According to r²SCAN on HSE06 geometries, Re on Al's site in wurtzite AlN (P63mc) (charge +2, spin 1, about C3v symmetry, nucleus: Al with 4 N at 1.87 to 1.96 Å, 3.22 Å from the atom with the most spin, mean of 3 alike) has an e²qQ/h of ²⁷Al of 6.26 MHz and an atomic spin population (Voronoi partitioning) of 0.013 electrons.
At the r²SCAN molecular dynamics level, the recoil ejection of F from the surface of α-cristobalite SiO$_2$ (101) face, 4.9 single silanols per square nanometre, after adding 4.9 HF units per square nanometre (kick along the outward normal to the F atom, which has no covalent bonds to the surface and lies 1.97 Å below the highest atom, 1.63 nm² cell at 0 K, one trajectory after a recoil of 3.608 eV, the departing fragment being the kicked atoms with any ligands that hung on them, less any that have broken away) (remark: may be off, as the trajectory didn't conserve energy well) shows a Δz$_{frag}$ at t = 98.86 fs of 3.51 Å, a Δz$_{frag}$ at t = 115.78 fs of 4.01 Å, a Δz$_{frag}$ at t = 133.27 fs of 4.51 Å, a Δz$_{frag}$ at t = 151.78 fs of 5.01 Å and a Δz$_{frag}$ at t = 172.07 fs of 5.51 Å.
According to PBEsol on HSE06 geometries, C on O's site next to La on Al's site in alpha-Al2O3 (R-3c) (charge -1, spin 1/2, about C1 symmetry, nucleus: O with 4 Al at 1.85 to 1.95 Å, 2.67 Å from the atom with the most spin) has an a$_{iso}$(¹⁷O) of -19.0 MHz, an anisotropic part b of the ¹⁷O hyperfine interaction (A∥ = a$_{iso}$ + 2b) of -3.79 MHz, a ¹⁷O C$_Q$ of 1.95 MHz and an atomic spin population (Voronoi partitioning) of 0.027 electrons.
According to r2SCAN meta-GGA, off-center N_Si in ZrSi$_2$ (Cmcm) (the 4c Si site whose nearest neighbor is Si at 2.39 Å) (remark: not checked against measurements; only metastable, as the same atoms are lower as a pair) has a relative formation energy of N (most stable site = 0) under extreme Zr-rich conditions, at which a native defect forms at no energy cost of 0.17 eV, a relative formation energy of N (most stable site = 0) under extreme Si-rich conditions, at which a native defect forms at no energy cost of 2.33 eV and a relative formation energy of N (most stable site = 0) at chemical potentials midway between the two limits of 0.17 eV.
At the r²SCAN on HSE06 geometries level, the complex formed by a substitutional selenium impurity and the chlorine interstitial in Si (charge 0, spin 1/2, about Cs symmetry, nucleus: Si with 4 Si at 2.36 to 2.37 Å, 5.84 Å from the atom with the most spin, mean of 2 alike) (remark: probably depends on the cell's size; sensitive to the k-mesh; the isotropic part lacks core polarization) shows an isotropic HFCC of ²⁹Si of -20.1 MHz and a ²⁹Si anisotropic hyperfine parameter b (with A∥ = a + 2b) of -0.22 MHz.
At the r²SCAN with semicore states level, an O atom (bonded to 4 Zn at 1.93 to 2.04 Å) in amorphous In-Zn oxide (In:Zn = 1:5) (defect-free, quenched sample 4) (remark: such values missed their lab check; a learned potential made the glass) shows a ¹⁷O NMR quadrupolar coupling parameter C_Q of -2.30 MHz.
According to DD-r²SCAN, the complex formed by magnesium at the hafnium position and an oxygen vacancy in monoclinic HfO$_2$ (on the O site with 3 Hf neighbours at a mean 2.08 Å, net spin 1 μB at charge -1 and 0 μB at charge -2, in a metastable form at charge -2) (remark: the host also self-traps holes; such values missed their lab check) has an emission FWHM at 0 K for hole capture in charge state -2 of 0.51 eV.
According to HSE06 hybrid DFT, the complex formed by a gallium vacancy and the hydrogen interstitial in GaAs (in its lowest form at each charge) (remark: the spin is unsure) has an acceptor level (0/1-) above E$_v$ of 0.24 eV, a pressure derivative of the (0/-1) level position above the valence-band maximum of -7 meV/GPa and a pressure coefficient of the (0/-1) transition level relative to the conduction band, as depth below the CBM of 125 meV/GPa.
At the r²SCAN+rVV10//rev-vdW-DF2 level, the CHCCCHCHO* + O* → CHCCCHCO* + OH* step on the (100) surface of Ir (remark: not checked against measurements) shows a surface reaction energy ΔE, each adsorbate in its own cell of -0.34 eV.
According to r2SCAN meta-GGA, an In atom (bonded to 5 O and 1 H; to 6 O without the defect; 2.26 Å from the defect) at an O vacancy holding one H (charge +1; as H on metal; the missing O was bonded to 4 In; nearest metals In at 1.9 Å, In at 2.3 Å, In at 2.6 Å, In at 2.8 Å and In at 3.3 Å) in amorphous In-Ga oxide (In:Ga = 3:1) (remark: such values missed their lab check, which had only other elements; a learned potential made the glass; the sign means little, as η is near 1) has a ¹¹⁵In nuclear quadrupole coupling constant (C_Q) of -268 MHz and a η$_Q$ of 0.93.
According to optB88-vdW//rev-vdW-DF2, the reaction Rh(EtCp)(cod)* → Rh(cyclo[CH2CH2CHCHCH2CHCHCH])(EtCp)* + H* on Rh(211) precovered with 7.9 NH per nm² (1.78 nm² cell, cod: 1,5-cyclooctadiene) (remark: the same calculation in rev-vdW-DF2 missed its lab check on clean surfaces' barriers; it binds differently on the clean surface) has a TS energy shift, covered minus clean surface, gas-referenced of 2.55 eV.
According to r²SCAN+rVV10, a single Sn adatom on bare β-Si3N4(0001) (remark: this method missed its lab check on metal adatoms; the surface is metastable, as it has a lower form) has an E$_{ads}$ (vs. isolated atom, negative = bound) of -4.007 eV.